Calculated properties

Cs2KNbBr6 (C2/m) by r²SCAN+rVV10 -> electron band mass 4.10 m_e
Au₄BiIn₃Sr₂ (P-4m2) by r2SCAN -> mean Bader charge on strontium atoms 1.47 e, mean Bader charge on gold atoms -1.03 e, mean Bader charge on indium atoms 0.37 e, mean Bader charge on bismuth atoms 0.04 e
Ag₂PSr₈ (C2/m) by r²SCAN+rVV10 -> cell volume per atom 45 Å³ per atom
ordered Rb₀.₂K₀.₈I (I4/mmm) by r²SCAN+rVV10 -> K–I nearest-neighbor distance 3.49 Å, Rb–I nearest-neighbor distance 3.54 Å